compound; symmetry; system; method; remark; result
α-Al2O3; R-3c; Mg on Al's site next to Y on Al's site, in its lowest form at each charge; HSE06; not checked against measurements; "Ω_rel for q = -1 with EF at the valence-band maximum 18.2 Å³; ΔV_rel (q = -1, EF = EC) 10.0 Å³; slope of defect formation energy vs. (001) biaxial tensile strain, charge state -1, Fermi level at VBM -617 meV/%; rate of change of the formation energy with uniaxial-stress tensile strain along [100], q = -1, Fermi energy at the valence band edge, lowest value over orientations -232 meV/%; maximum strain derivative of the defect formation energy over orientations, uniaxial tension along [100], charge state -1, Fermi level at the VBM -202 meV/%"
vapor-phase oxidative addition (OA) step NiCl2 + CH3OH → NiH(CH3O)Cl2; -; -; CCSD(T)//ωB97X-D3(BJ); "the same calculation in ωB97M-V missed its lab check on transition metals' reaction enthalpies; a species has a lower, rearranged form; a species is a high-lying triplet, not what would really form"; heat of reaction ΔH at 298 K 205.5 kJ/mol
amorphous In-Ga-Zn-O (In:Ga:Zn = 2:3:1); -; "O atom (bonded to 2 Ga and 1 Zn; 2.91 Å from the defect) at an O vacancy with one H 2.5 Å away (charge -1; as H on metal; the missing O was bonded to 2 Ga and 1 Zn; the metals nearest to the vacant site are Ga at 1.4 Å, Zn at 1.6 Å, Ga at 2.9 Å, Ga at 3.4 Å and Zn at 3.4 Å)"; LAK on r²SCAN geometries; "such values missed their lab check; a learned potential made the glass; metals trap two of the electrons, and in HSE06 such forms are almost never as stable as charge +1"; NQCC C_Q for ¹⁷O 5.19 MHz
amorphous In-Ga-Zn oxide (In:Ga:Zn = 1:4:1); -; "Zn atom (neighbours O at 1.94, 1.98, 2.01 and 2.10 Å; nearest metal Ga at 2.90 Å; 2.41 Å from the defect) at interstitial H (charge +1; as a hydroxyl; nearest metals Zn at 2.4 Å, In at 2.7 Å, In at 2.8 Å, Zn at 2.9 Å and Ga at 3.2 Å)"; HSE06 on r²SCAN geometries; "such values missed their lab check; a learned potential made the glass"; "⁶⁷Zn quadrupole coupling C_Q (eQV_zz/h) 33.5 MHz; EFG tensor asymmetry 0.14"
Al(N(CH3)2)3 + CH3SH → Al(N(CH3)2)2(CH3S) + HN(CH3)2 (gas phase); -; -; ωB97X-D3(BJ); -; "activation entropy at 298 K and 1 bar relative to the separated reactants on the singlet surface -158.0 J/(mol K); ZPE(TS) − ΣZPE(isolated reactants) for the singlet path -2.8 kJ/mol"
β-Si3N4(0001) with 6.0 NH2 and 6.0 NH per nm²; -; etch step (*N)2(*NH)SiF + HF(g) → (*N)2SiF2···*NH2 (HF adding across the Si-N back bond (to *NH)), 1.50 nm² cell; HSE06-D3(BJ)//r²SCAN+rVV10; not checked against measurements; "reactant adsorption energy before reaction (negative means binding) -0.71 eV; energy of the product relative to the separated reactants 0.27 eV; reaction energy ΔE = E(product) − E(separated reactants), most favorable site found 0.20 eV"
tetragonal strontium titanate; I4/mcm; sodium-hydrogen pair (Na_Sr–H_i), charge 0, atom: Sr with 1 H at 2.54 Å and 12 O at 2.62 to 2.94 Å, 2.5 Å from the defect; r²SCAN ΔSCF; such values missed their lab check, which had only other elements; "Sr 3d core-electron binding energy shift (ΔCEBE) relative to the pristine lattice 0.05 eV; initial-state term of ΔEB(Sr 3d) (defective minus perfect crystal) 0.06 eV; final-state contribution to the Sr 3d core-level shift relative to the perfect crystal -0.01 eV"
gaseous Cu(acac)(CO); -; name: (acetylacetonato)(carbonyl)copper; G0W0@ωB97X-D3(BJ)//ωB97X-D3(BJ); not checked against measurements; "binding energy of occupied level 25, counted from the highest, with levels of like energy grouped 24.4 eV; binding energy of occupied level 26, counted from the highest, with levels of like energy grouped 31.1 eV; binding energy of occupied level 27, counted from the highest, with levels of like energy grouped 36.0 eV"